{"compound": "monoclinic hafnia", "space_group": "P21/c", "system": "neutral vacant Hf site (Va_Hf), Hf-rich case, periodic cell with 24 atoms", "method": "DFT-PBE", "formation energy [eV]": 16.10}
{"compound": "MoSiC2", "space_group": "P3m1", "system": "(11-20) surface, 6.2 Å film", "method": "vdW-DF", "work function φ [eV]": 4.58}
{"compound": "ordered W0.5Mo0.5Se2", "space_group": "Pmmn", "system": "ultrathin sheet, 3-layer", "method": "r2SCAN+D3(BJ)-ATM", "cleavage energy E_cl [J/m²]": 0.33}
{"compound": "Zr6Co4GeSi5", "space_group": "Cm", "method": "DFT-PBE", "remark": "doubtful: it includes the strain energy of another functional's geometry", "E_f [eV atom⁻¹]": -0.83}
{"compound": "Ba4HfO6", "space_group": "R-3c", "method": "PW91", "theoretical VBM–CBM gap [eV]": 3.22}
{"compound": "SnGe2Si3N8", "space_group": "C2", "system": "neutral vacant Ge site (Va_Ge), 28-atom host supercell", "method": "DFT-r2SCAN", "remark": "doubtful", "max. atomic spin moment m_s [μB]": 0.566}
{"compound": "ordered W0.8Mo0.2S2", "space_group": "Cm", "system": "ultrathin sheet, 2-layer", "method": "PBE+D3(BJ)", "mean nearest-neighbour distance [Å]": 2.406, "geometric thickness (center to center of the outermost atoms) [Å]": 9.208, "avg. interlayer spacing [Å]": 6.054}
{"compound": "fluorite-type lutetium dihydride", "space_group": "Fm-3m", "system": "neutral Lu interstitial (Lu_i), 24-atom host supercell", "method": "DFT-PBEsol", "remark": "doubtful", "N(E) within ~0.4 eV of E_F [states/eV per atom]": 0.309}